Crystal; Symmetry; Case; Theory; Calculated energy gap [eV]
orthorhombic ordered NiAl₀.₅In₀.₅; Pmma; +1.2% shear strain between [010] and [100]; HSE06; 0.00
trigonal Ti₃Re₈Al; P3m1; -; LAK; 0.00